We ran ωB97M-V//ωB97X-D3(BJ) on gaseous BaH⁻ (anion of: barium monohydride) and found that its spin multiplicity of the ground state is 1.
When a freestanding 2.35 nm thick membrane with (0001) surface orientation, made of Ru (space group No. 194) (11 ML, T = 300 K, I ∥ [1$\bar{1}$00]) is calculated with RPBE on rescaled r²SCAN geometries (remark: not checked against measurements), the ballistic conductance per unit width is 44.6 G₀/nm, the ballistic conductance per unit area is 1.46 ×10¹⁵ S/m², the per-area ballistic conductance ratio (G/A)/(G/A)_bulk is 1.06 and the conductivity normalised by its bulk value at the same constant τ is 0.924.
We ran LAK with a full core hole on r²SCAN geometries on an O atom (neighbours In at 2.11 Å (which has 5 O), In at 2.15 Å (5 O), In at 2.27 Å (6 O), In at 2.36 Å (6 O)) in amorphous form of In$_2$O$_3$ (quenched structure 1, no defects, broadening of 1 eV, energy axis shifted so the ZnO peak matches experiment) (remark: not checked against measurements; a learned potential made the glass) and found that its O K-edge XANES peak height (absolute cross section, peak 1 of 4) is 0.94 Mb, its O K-edge XAS intensity at the top of peak 2 of 4 (as a cross section) is 0.80 Mb, its O K-edge absorption cross section at the 3rd of 4 peaks is 0.81 Mb and its O K-edge absorption cross section at the 4th of 4 peaks is 0.39 Mb.
When a Hf atom (bonded to 7 O at 2.03 to 2.82 Å; 3.0 Å from the defect's centre; 2.8 Å into the amorphous HfO2 from the electrode's outer plane) at F on N's site (in the electrode's outer plane) in a stack of TiN(001)/a-HfO$_2$/TiN(001) stack with 5.2 extra O atoms per nm² is calculated with r²SCAN ΔSCF (remark: atoms' shifts narrowly missed their lab check; one small model of the interface; the stack has a lower, rebuilt form; includes a wider rearrangement of the stack; atoms move off their sites; a final state screened by an electron from the metal, up to 1 eV under the poorly screened one; the frozen core made Hf's shifts 21% too large in test molecules), the Hf 4f core-level shift relative to the same atom in the defect-free structure is 0.02 eV.
We ran transition-state theory on RPBE with r²SCAN+rVV10's prefactor on an isolated Al adatom on Cu(100) (remark: the same calculation in r2SCAN+rVV10 missed its lab check on barriers) and found that its per-path rate constant for hopping in the lowest-barrier direction at 25 °C is 50000 s⁻¹, its per-path rate constant for hopping in the lowest-barrier direction at 100 °C is 2.1e+06 s⁻¹, its per-path rate constant for hopping in the lowest-barrier direction at 250 °C is 1.5e+08 s⁻¹ and its per-path rate constant for hopping in the lowest-barrier direction at 400 °C is 1.6e+09 s⁻¹.
We ran r²SCAN+rVV10//rev-vdW-DF2 on MoOBr3 adsorbed on Mo(111) (remark: the same calculation in rev-vdW-DF2 missed its lab check; some starts fell apart, so it may be short-lived) and found that its ΔE$_{ads}$ (negative for stable adsorption) is -6.11 eV and its formation energy referenced to solid Mo and gas-phase HBr, H$_2$O and H$_2$ is -6.87 eV.
When the gas-phase dissociative electron attachment e⁻ + Ga(NMe2) → Ga + NMe2⁻ is calculated with PBE0-D3(BJ)//ωB97X-D3(BJ) (remark: not checked against measurements), the thermodynamic threshold energy at 0 K is 2.61 eV.
When an O atom (bonded to 3 In; 3.00 Å from the defect) at interstitial H (charge +1; as a hydroxyl; nearest metals Zn at 2.4 Å, Zn at 2.5 Å, In at 2.6 Å, Ga at 2.9 Å and In at 3.0 Å) in amorphous InGaZnO$_4$ quenched at 3 K/ps is calculated with DFT (r2SCAN) (remark: such values missed their lab check; a learned potential made the glass; includes a lasting rearrangement of the glass; the sign means little, as η is near 1), the ¹⁷O QCC (C_Q) is 3.31 MHz and the electric field gradient asymmetry parameter is 0.93.
We ran rev-vdW-DF2 on the PtAl$_2$(111) surface (space group No. 225) (outer planes as cut: Pt/Al/Al/Pt at depths of 0.0/0.9/2.6/3.4 Å) (remark: not checked against measurements) and found that its electron work function is 4.7 eV.
We ran r²SCAN+rVV10 on Cl-covered RuAl(110) at a coverage of 12.0 Cl atoms/nm², starting from the clean surface (periodic surface cell, 1.00 nm² in area) (remark: a rebuilt layer, which a real surface needn't reach; r2SCAN+rVV10's magnetism here may be an artefact; this method missed its lab check on level shifts) and found that its WF is 6.73 eV and its Φ(modified) − Φ(unmodified) is 1.90 eV.
When a selenium-for-oxygen substitution (Se$_{\mathrm{O}}$) in cubic Y$_2$O$_3$ is calculated with DD-RSH-CAM (remark: an unsure finite-size correction; the carriers may be the host's own; a charge may not be stable; the host's gap may be too wide), the transition level ε(6+/4+) measured from the VBM is 1.81 eV and the transition level ε(6+/4+) measured down from the CBM is 5.27 eV.
We ran r²SCAN-D4//ωB97X-D3(BJ) on the MoCl$_2$⁺ + O + 2e⁻ channel in electron ionization of gaseous MoOCl$_2$ (remark: not checked against measurements) and found that its thermodynamic threshold energy at 0 K is 15.30 eV.
When interstitial H in the Σ5 (310)[001] symmetric tilt GB of the L1_2 phase Al$_3$Sc (lowest-energy site, one solute atom per 1.06 nm²) is calculated with DFT (r2SCAN), the distance from the H solute to the nearest Al atom is 1.89 angstrom, the distance from the H solute to the nearest Sc atom is 2.03 angstrom, the Bader charge on the H solute atom is -0.89 e and the Voronoi volume of the H solute is 10.9 Å^3.
We ran HSE06-D3(BJ)//r²SCAN+rVV10 on the reaction MoCl5 → MoCl4* + Cl* at a full inhibitor layer of hexanethiol (bound by HexSH + OH* → C6H13S* + H2O; 4.5 per nm²), less one molecule per cell, on a-Al$_2$O$_3$ with a surface OH coverage of 7.2 per nm² (1.11 nm² of surface per supercell) (remark: not checked against measurements; in the adsorbed product the ligand only bridges to the surface; its electronic state is in doubt; one patch of a glass that a learned potential made; the slab has a lower form) and found that its reaction energy from the separated reactants to the adsorbed products is -0.46 eV.
When the wet-etch step in which aqueous OH⁻ breaks the Y-O bond of the Y$_2$O$_3$ cluster model YCl$_2$(H$_2$O)-OY(OH)$_2$(H$_2$O) (1 M etchant, +3 explicit H2O, hydrolytic cleavage) is calculated with ωB97M-V/SMD//B3LYP-D4 (remark: this method missed its lab check; in ωB97M-V/SMD it lies below a neighboring minimum, so is no barrier from that side; includes the metal's uptake of water; the metal may hold too few waters; forms with a further bridge, which can be much lower, were left out), the transition-state Gibbs energy with respect to the separated reactants (Y–O scission, 25 °C) is -41.2 kJ/mol.
We ran LAK ΔSCF on r²SCAN geometries on an O atom (neighbours In at 2.10 Å (which has 5 O), In at 2.19 Å (6 O), In at 2.27 Å (6 O), In at 2.33 Å (6 O)) in amorphous In-Ga-Zn-O (In:Ga:Zn = 4:1:1) (defect-free quenched configuration #2) (remark: not checked against measurements; a learned potential made the glass) and found that its ΔBE(O 1s) relative to the O mean in the defect-free film is -0.10 eV.